Computed values

| Crystal | Space group | Case | Functional | Remark | Result | experiment |
|---|---|---|---|---|---|---|
| rutile ZnF₂ | - | without spin polarization | r2SCAN | - | computed VBM–CBM gap 4.3 eV | ZnF2 (P42/mnm): band gap 7.0 eV |
| orthorhombic SrH₂ | - | - | HSE06 | - | computed VBM–CBM gap 4.1 eV | - |
| W2Sb3O9(BO3) | P1 | - | r2SCAN | - | volume per atom 15 Å^3/atom | - |
| GeAsP | No. 26 | - | optB86b-vdW | - | density ρ 4.19 g/cm³ | - |
| HfC₂N₄ | No. 13 | - | r²SCAN+rVV10 | - | net magnetic moment μ 0.0 μB per atom | - |
| Ti₂HoNaO₆ | No. 6 | - | HSE06 | 4f levels left out | computed E_g (direct) 4.11 eV | - |
| Co₃CrO₈H₄ | No. 160 | - | r²SCAN+rVV10 | - | computed VBM–CBM gap 1.7 eV | - |
| Al₆B₁₉O₃₀N₅ | No. 8 | - | r2SCAN | - | frequency of the strongest IR mode between 770 and 1250 cm⁻¹ 921 cm⁻¹; intensity of the strongest IR band in the 770–1250 cm⁻¹ region relative to the total IR intensity at all frequencies 7 %; integrated intensity of the strongest infrared band in the 770–1250 cm⁻¹ region 3998 km/mol per formula unit; volume-normalized sum of IR mode intensities from 770 to 1250 cm⁻¹ 104.13 km/mol per Å³ | - |
| Mo₂NbC | No. 139 | - | r2SCAN | - | density ρ 8.87 g/cm³; cohesive energy 6.62 eV/atom; density of states at the Fermi level 0.383 per eV per atom | - |
| Be | No. 194 | - | r²SCAN+rVV10 | - | net magnetic moment μ 0.0 μB per atom | - |
| CsLi(N3)2 | I-42d | - | r²SCAN+rVV10 | - | volume per atom 18 Å^3/atom | - |
| HgK₂I₂F₂ | No. 139 | - | DD-r²SCANH with spin-orbit coupling | - | computed VBM–CBM gap 3.9 eV | - |
| BeICl | No. 24 | temperature: 300, bands: hse06, carriers: holes, doping: 19 | strained cells' levels (r²SCAN, without spin-orbit coupling) | - | DP constant for holes 1.0 eV | - |
| SbAsTe₃ | No. 156 | - | optB86b-vdW | - | density ρ 6.22 g/cm³; formation energy with respect to competing phases 19 meV/atom | - |
| Ca3PdS4 | C2/m | - | r²SCAN+rVV10 | - | volume per atom 22 Å^3/atom | - |
| Th₂SiP₆O₂₁ | No. 176 | - | r2SCAN | - | static k value 6 | - |